Simulation summary

Q: What does r2SCAN give for Hf3 N4 (C2/m)?
A: The compression modulus is 208 GPa.
When Hf3 N4 (cubic (c-Hf3 N4), I-43d) is measured, the bulk modulus is 227 GPa.

Task: estimate the r2SCAN result for Al1 La2 Pd2 (Immm).
Answer: compression modulus 82 GPa